DFT results

Task: estimate the DFT (r2SCAN) result for Ag$_7$Mg$_2$SbSn$_2$ in Cmmm, No. 65.
Answer: resistivity times mean free path along worst axis 23.5 ×10⁻¹⁶ Ω m²

Q: What does DFT (r2SCAN) give for TbRu3B2 in P6/mmm?
A: The resistivity times mean free path along worst axis is 12.8 ×10⁻¹⁶ Ω m².

Q: What does DFT (r2SCAN) give for HfTiZr$_6$ in Amm2, No. 38?
A: The resistivity times mean free path along worst axis is 17.0 ×10⁻¹⁶ Ω m².

Task: estimate the DFT (r2SCAN) result for Au$_5$Ca$_2$Ga$_2$ in P4/mmm, No. 123.
Answer: resistivity times mean free path along worst axis 21.2 ×10⁻¹⁶ Ω m²

Q: What does DFT (r2SCAN) give for Fe$_2$Mn in C2/m, No. 12?
A: The resistivity times mean free path along worst axis is 47.6 ×10⁻¹⁶ Ω m².

Q: What does DFT (r2SCAN) give for Ni$_6$RhV$_2$ in C2/m, No. 12?
A: The resistivity times mean free path along worst axis is 16.0 ×10⁻¹⁶ Ω m².

Task: estimate the DFT (r2SCAN) result for AlLaSc in P4/nmm, No. 129.
Answer: resistivity times mean free path along worst axis 51.3 ×10⁻¹⁶ Ω m² and spin polarisation of current 10 %

Task: estimate the DFT (r2SCAN) result for HfNi$_3$P$_2$ in C2/m, No. 12.
Answer: resistivity times mean free path along worst axis 28.9 ×10⁻¹⁶ Ω m²

Q: What does DFT (r2SCAN) give for Mn$_2$Ta$_3$ in P4/mmm, No. 123?
A: The resistivity times mean free path along worst axis is 27.9 ×10⁻¹⁶ Ω m².

Task: estimate the DFT (r2SCAN) result for In$_9$Ni$_4$Pr$_{11}$ in Cmmm, No. 65.
Answer: resistivity times mean free path along worst axis 63.8 ×10⁻¹⁶ Ω m²

Q: What does DFT (r2SCAN) give for Bi$_2$Pd$_5$Pt in Pbam, No. 55?
A: The resistivity times mean free path along worst axis is 14.8 ×10⁻¹⁶ Ω m².

Task: estimate the DFT (r2SCAN) result for As$_6$Ca$_3$HfZr$_2$ in C2/m, No. 12.
Answer: resistivity times mean free path along worst axis 85.4 ×10⁻¹⁶ Ω m²

Q: What does DFT (r2SCAN) give for Ag7SnSe6 in R3?
A: The resistivity times mean free path along worst axis is 80.7 ×10⁻¹⁶ Ω m².

Q: What does DFT (r2SCAN) give for Sr2GaSn2 in C2/m?
A: The resistivity times mean free path along worst axis is 110 ×10⁻¹⁶ Ω m².

Q: What does DFT (r2SCAN) give for Au$_2$Ba$_3$In$_7$ in R-3m, No. 166?
A: The resistivity times mean free path along worst axis is 20.2 ×10⁻¹⁶ Ω m².

Task: estimate the DFT (r2SCAN) result for CNi$_2$Rh$_4$Sc$_2$ in I4/mmm, No. 139.
Answer: resistivity times mean free path along worst axis 16.9 ×10⁻¹⁶ Ω m² and spin polarisation of current -20 %

Task: estimate the DFT (r2SCAN) result for Al$_6$CoGe$_2$ in P-62m, No. 189.
Answer: resistivity times mean free path along worst axis 30.6 ×10⁻¹⁶ Ω m²

Task: estimate the DFT (r2SCAN) result for B$_2$CrW in I4$_1$md, No. 109.
Answer: resistivity times mean free path along worst axis 19.6 ×10⁻¹⁶ Ω m²

Task: estimate the DFT (r2SCAN) result for LaMgAl in P63mc.
Answer: resistivity times mean free path along worst axis 182 ×10⁻¹⁶ Ω m²

Q: What does DFT (r2SCAN) give for Hf$_4$InMgN$_2$ in P-6m2, No. 187?
A: The resistivity times mean free path along worst axis is 23.6 ×10⁻¹⁶ Ω m².

Q: What does r²SCAN+rVV10 give for Sb$_3$Se$_7$Y$_{10}$ in C2/m, No. 12?
A: The resistivity times mean free path along worst axis is 20.1 ×10⁻¹⁶ Ω m².

Task: estimate the DFT (r2SCAN) result for Ag$_4$F$_8$Na$_3$ in C2/m, No. 12.
Answer: resistivity times mean free path along worst axis 111 ×10⁻¹⁶ Ω m² and spin polarisation of current -6 %

Q: What does DFT (r2SCAN) give for Ga$_2$La$_8$Sn in C2/m, No. 12?
A: The resistivity times mean free path along worst axis is 39.8 ×10⁻¹⁶ Ω m².

Task: estimate the r²SCAN+rVV10 result for Ba5P9 in Fdd2.
Answer: resistivity times mean free path along worst axis 230 ×10⁻¹⁶ Ω m²

Q: What does DFT (r2SCAN) give for Ni15ZnSn4 in P4/mmm?
A: The resistivity times mean free path along worst axis is 36.4 ×10⁻¹⁶ Ω m² and the spin polarisation of current is 22 %.

Q: What does DFT (r2SCAN) give for In$_3$IrZr$_{12}$ in P4/mmm, No. 123?
A: The resistivity times mean free path along worst axis is 29.1 ×10⁻¹⁶ Ω m².

Task: estimate the r²SCAN+U+rVV10 result for Cl$_3$IMn in P2$_1$/c, No. 14.
Answer: resistivity times mean free path along worst axis 446 ×10⁻¹⁶ Ω m²

Task: estimate the DFT (r2SCAN) result for Ba$_2$In$_7$Pd in P-4m2, No. 115.
Answer: resistivity times mean free path along worst axis 38.8 ×10⁻¹⁶ Ω m²

Q: What does DFT (r2SCAN) give for InPd$_3$Sb$_2$ in P2$_1$/m, No. 11?
A: The resistivity times mean free path along worst axis is 28.3 ×10⁻¹⁶ Ω m².

Task: estimate the DFT (r2SCAN) result for GeSi$_7$Ti$_8$ in P-1, No. 2.
Answer: resistivity times mean free path along worst axis 37.2 ×10⁻¹⁶ Ω m²

Q: What does r²SCAN+rVV10 give for BiSe$_3$Si$_2$Y$_6$ in C2/m, No. 12?
A: The resistivity times mean free path along worst axis is 48.8 ×10⁻¹⁶ Ω m².

Task: estimate the r²SCAN+rVV10 result for As$_3$K$_3$Sn in Cm, No. 8.
Answer: resistivity times mean free path along worst axis 311 ×10⁻¹⁶ Ω m²